Simulation summary

S substituting for Sc at the coincidence interface of Al3Sc(111) with Ru(0001), most stable site, one solute atom per 0.87 nm², matched at 3:13 surface cells, rotated by 16.1°, Ru strained by 2.7% and 2.7% by DFT-r2SCAN (remark: an idealized interface, with no sites tried inside the Ru) -> closest S-Ru separation at the solute atom 2.26 Å, closest S-Al separation at the solute atom 2.90 Å, Bader charge on the S solute atom -0.75 e, atomic volume of the S solute (Voronoi) 15.2 Å3
S segregant at the Ti-terminated Ru(0001)/TiN(111) coincidence interface, solute at its lowest-energy site, one per 1.01 nm², with TiN strained 0.3% and 0.3% to fit a 16:13 surface-cell match at 13.9° rotation by DFT-r2SCAN (remark: an idealized interface, with no sites tried inside the TiN) -> closest S-Ru separation at the solute atom 2.31 Å, closest S-Ti separation at the solute atom 2.41 Å, Bader charge on the S solute atom -0.75 e, m_Hirshfeld of the S solute 0.00 μB, atomic volume of the S solute (Voronoi) 13.2 Å3
S incorporated on an interfacial Al lattice site in a commensurate RuAl(110)/Ti(0001) heterostructure, lowest-energy site, 1 solute atom per 1.26 nm², 10:18 coincidence of surface unit cells, 5.3° in-plane rotation, Ti strained by -2.2% and -4.2% by DFT-r2SCAN (remark: an idealized interface, with no sites tried inside the Ti) -> closest S-Ru separation at the solute atom 2.29 Å, closest S-Ti separation at the solute atom 2.45 Å, closest S-Al separation at the solute atom 2.86 Å, m_Hirshfeld of the S solute 0.00 μB, atomic volume of the S solute (Voronoi) 12.7 Å3
hcp Ru (11-23)[1-100] symmetric tilt grain boundary containing S, ground-state solute position, one solute per 0.83 nm² of boundary by DFT-r2SCAN -> closest S-Ru separation at the solute atom 2.38 Å, Bader charge on the S solute atom -0.58 e, atomic volume of the S solute (Voronoi) 14.1 Å3